First-principles data

Within ωB97X-D3(BJ), the ligand-exchange pathway from HfF₄ + In(CH₃)₃ to Hf(CH₃)F₃ + In(CH₃)₂F in the gas phase is found to have an entropy of reaction at 298 K and 1 bar of 9.5 J/(mol K) and a ΔZPE of reaction of -0.6 kJ/mol.